formula	symmetry	functional	calculated energy band gap [eV]
Be2SnSiP4	I-4	GW (G0W0 from r2SCAN)	1.83